Simulation summary

Pca2_1 Hf0.5Zr0.5O2(001) ferroelectric capacitor with RuAl(110) top and bottom electrodes in short circuit, 8 cation planes thick, ordered alloy, CsCl-type RuAl strained to fit the film, abrupt single-domain model, polarization counted from cubic fluorite, with 1/2 O removed for each outermost cation at its top interface, polarized toward the top interface | PBEsol on r2SCAN+rVV10 geometries (remark: the same calculation in HSE06 missed its lab check) | EC − EF at the interface that the polarisation points away from: 1.43 eV | electron barrier Φe at the interface with positive bound polarization charge: 1.40 eV | hole injection barrier at the electrode from which the polarization points away: 2.63 eV | hole Schottky barrier height with polarization pointing toward the interface: 2.66 eV
β-Si3N4(0001) covered with NH2 (6.0 nm⁻²) and NH (6.0 nm⁻²), band of the symmetric N-H stretch of weakly hydrogen-bonded NH2 bonded to Si (3 modes per cell) at the reacting site before the step N-H* + Si(nPr)(OMe)3 → N-Si(nPr)(OMe)2* + MeOH, 1.5 nm² per periodic cell | DFT (PBEsol) (remark: such values missed their lab check in r2SCAN+rVV10) | harmonic vibrational frequency (intensity-weighted average): 3366 cm⁻¹
normal Si-O bond in the near-interface region of the HfO2/Si(001) stack, 0.4 Å into the Si from interface 1, the upper (001) face of Si against HfO2, total charge 0, reaction: Si-O + H2O → Si-OH + H-O | RPBE (remark: one path at one site in one model; the bonds that change differ from those named; not checked against measurements) | Ea (forward): 1.39 eV | energy of the transition state relative to the final state: 0.82 eV | EFS − EIS: 0.57 eV
surface reaction SiCl3CH3_ads → CH3_ads + SiCl3_ads on Mo5Si3(110), Si termination | optB88-vdW//rev-vdW-DF2 (remark: not checked against measurements) | reaction energy for separately adsorbed reactants and products: -0.55 eV